{"formula": "C20H16Br2", "sg": "P-1", "case": "-1.5% biaxial strain parallel to (001)", "xc": "HISS", "electron effective mass [m_e]": 1.56}
{"formula": "C5H5NO3S", "sg": "P2_1/c", "case": "at p = 3 GPa", "xc": "rVV10", "electron effective mass [m_e]": 1.83}
{"formula": "Zn2Hg2CdS5", "sg": "R3m", "xc": "PBEsol", "electron effective mass [m_e]": 0.06}
{"formula": "MgZnAsO4F", "sg": "C2/c", "xc": "HSE06", "electron effective mass [m_e]": 0.38}
{"formula": "C10H8Cl2F2N2Pt", "sg": "P-1", "case": "at p = 1.5 GPa", "xc": "HSE06+D3(BJ)", "electron effective mass [m_e]": 2.34}
{"formula": "magnesium titanium trioxide", "sg": "P4mm", "case": "at the lattice parameters of MgHfO3", "xc": "LDA+U", "remark": "doubtful", "electron effective mass [m_e]": 1.07}
{"formula": "ScGaMgSe2STe", "sg": "P1", "xc": "SG4", "electron effective mass [m_e]": 0.62}
{"formula": "Al3Ga4Sb2As5", "sg": "Imm2", "xc": "TASK", "electron effective mass [m_e]": 0.13}
{"formula": "C38H40Cl6N6O2S2", "sg": "P-1", "case": "at p = 0.5 GPa", "xc": "mBEEF", "remark": "doubtful", "electron effective mass [m_e]": 1.12}
{"formula": "C2N2O6S2", "sg": "C2/c", "case": "at 6 GPa", "xc": "TASK", "electron effective mass [m_e]": 3.22}
{"formula": "Si4H8N2S2", "sg": "C2/c", "xc": "r2SCAN+rVV10", "electron effective mass [m_e]": 1.21}
{"formula": "Sn4Ga3AlO14", "sg": "P1", "case": "at the lattice parameters of AlGa3Ge4O14", "xc": "PBEsol", "remark": "doubtful: a control may not isolate what it is meant to, or may not be quite as described", "electron effective mass [m_e]": 0.25}
{"formula": "Zn2HgSnS4", "sg": "I-42m", "case": "-1% biaxial strain parallel to (001)", "xc": "PBEsol", "remark": "doubtful", "electron effective mass [m_e]": 0.61}
{"formula": "CaSr2O2I2", "sg": "C2/m", "xc": "r2SCAN-L", "remark": "doubtful", "electron effective mass [m_e]": 0.56}
{"formula": "Ta2Sn2O7", "sg": "C2/m", "xc": "r2SCAN", "electron effective mass [m_e]": 1.11}
{"formula": "ZrGeO4", "sg": "P-4m2", "xc": "r2SCAN", "electron effective mass [m_e]": 0.30}